Simulation summary

Crystal & Space group & Case & Functional & Result \\
\hline
RbHI2 & C2/c & at the lattice parameters of CsHI2 & rVV10 & computed E_g 3.22 eV \\
N2SeS2O2 & C2/c & pressure: 2 GPa & DD-RSH-CAM & computed minimum direct energy gap 2.906 eV \\
HgSiPH & P3m1 & - & RPA@r2SCAN & formation energy per atom -0.05 eV/atom \\
Sc3InS6 & R3 & - & DFT-PBEsol & formation energy per atom -1.59 eV/atom \\